When Cs2 S3 Se2 Sn2 (space group C2/c, No. 15) is calculated with r2SCAN+rVV10, the volume per atom is 31.2 Å³/atom. We ran r2SCAN+rVV10 on As1 Cl1 Hg3 S4 (space group P6₃mc, No. 186) and found that its volume per atom is 24.1 Å³/atom. When C2 La1 O6 Rb1 (space group Pmc2₁, No. 26) is calculated with DFT-PBE, the volume per atom is 15.1 Å³/atom. When Zr5TiO2 (space group C2) is calculated with DFT (r2SCAN), the volume per atom is 17.2 Å³/atom.